At the PET-OMat-S (machine-learned potential) level, a (100)-oriented surface of orthorhombic ZnNiAs2Te2 (No. 31) (t_film = 6.5 Å) shows a surface energy γ of 0.3 J m⁻².
According to DFT (PBEsol), a (100)-oriented surface of monoclinic Fe5Mn (No. 12) (t_film = 10.2 Å) has a surface energy γ of 3.2 J m⁻².
According to DFT (PBE), a (100)-oriented surface of orthorhombic Al2CuCoRu2 (No. 65) (t_film = 8.2 Å) has a surface energy γ of 2.1 J m⁻².
At the revPBE level, the (11-20) surface of InAlPAs (P3m1) (10.3 Å film) (remark: doubtful: it includes the strain energy of another functional's geometry) shows a surface energy γ of 0.4 J m⁻².
At the DFT (PBE) level, a (11-20)-oriented surface of hexagonal IrRu (No. 187) (t_film = 4.1 Å) (remark: doubtful: it includes the strain energy of another functional's geometry) shows a surface energy γ of 3.2 J m⁻².
At the DFT (PBE) level, a (100)-oriented surface of theta-Al2O3 (t_film = 22.9 Å) (remark: doubtful: it includes the strain energy of another functional's geometry) shows a surface energy γ of 0.6 J m⁻². When Al2O3 (phase not stated) is measured, the mean surface energy is 0.9 J/m².
According to DFT-LDA, the (001) surface of MoCrSi2 (P21) (9.4 Å film) (remark: doubtful: it includes the strain energy of another functional's geometry) has a surface energy γ of 2.7 J m⁻².
At the PW91 level, a (11-20)-oriented surface of trigonal ZnCdSSe (No. 156) (t_film = 8.2 Å) (remark: doubtful: it includes the strain energy of another functional's geometry) shows a surface energy γ of 0.4 J m⁻².
At the WC level, a (11-20)-oriented surface of trigonal Zn2Mg2S3Se (No. 156) (t_film = 7.9 Å) shows a surface energy γ of 0.6 J m⁻².
At the PET-OMat-S (machine-learned potential) level, a (001)-oriented surface of B32 TlNa (t_film = 5.6 Å) shows a surface energy γ of 0.3 J m⁻².
At the r2SCAN meta-GGA level, a (100)-oriented surface of monoclinic ordered Hf0.6Ti0.4N (No. 12) (t_film = 18.2 Å) (remark: doubtful: it includes the strain energy of another functional's geometry) shows a surface energy γ of 2.6 J m⁻².
According to DFT-LDA, the (010) surface of Co2AsSb (Cm) (16.4 Å film) (remark: doubtful: it includes the strain energy of another functional's geometry) has a surface energy γ of 1.6 J m⁻².
According to r2SCAN meta-GGA, a (11-20)-oriented surface of rhombohedral HgCdSSe (No. 160) (t_film = 8.5 Å) (remark: doubtful: it includes the strain energy of another functional's geometry) has a surface energy γ of 0.3 J m⁻².
According to SevenNet-0+D3(BJ) (machine-learned potential), a (11-20)-oriented surface of trigonal CuScS2 (No. 156) (t_film = 3.8 Å) has a surface energy γ of 0.8 J m⁻².
According to PET-OMat-S (machine-learned potential), a (11-20)-oriented surface of NiAs-type VP (t_film = 11.0 Å) has a surface energy γ of 1.9 J m⁻².
At the r2SCAN meta-GGA level, a (010)-oriented surface of orthorhombic Bi3Al2Ga (No. 44) (t_film = 13.5 Å) shows a surface energy γ of 0.5 J m⁻².
At the CHGNet 0.3.0 (machine-learned potential) level, a (10-10)-oriented surface of hexagonal CoTiSi (No. 189) (t_film = 20.6 Å) shows a surface energy γ of 1.7 J m⁻².
According to r2SCAN meta-GGA, a (11-20)-oriented surface of wurtzite MgTe (t_film = 11.4 Å) has a surface energy γ of 0.4 J m⁻².
At the DFT (PBEsol) level, a (010)-oriented surface of monoclinic Ta3CN2 (No. 8) (t_film = 8.9 Å) shows a surface energy γ of 3.2 J m⁻².
At the PET-OMat-S (machine-learned potential) level, a (11-20)-oriented surface of trigonal PdCo2 (No. 164) (t_film = 6.4 Å) shows a surface energy γ of 1.9 J m⁻².
At the MACE-MPA-0 (machine-learned potential) level, a (010)-oriented surface of orthorhombic HfCaSi2 (No. 38) (t_film = 6.0 Å) shows a surface energy γ of 1.4 J m⁻².
At the DFT (PBE) level, a (10-10)-oriented surface of hexagonal FeGe (t_film = 5.7 Å) shows a surface energy γ of 1.5 J m⁻².
At the DFT (PBEsol) level, a (10-10)-oriented surface of Ni3W2Si Laves phase (t_film = 12.3 Å) (remark: doubtful: it includes the strain energy of another functional's geometry) shows a surface energy γ of 3.5 J m⁻².
According to PW91, the (110) surface of TaC (F-43m) (5.0 Å film) (remark: doubtful: it includes the strain energy of another functional's geometry) has a surface energy γ of 2.2 J m⁻². In experiments on TaC (phase not stated), the mean surface energy is 1.29 J/m² (1373 K).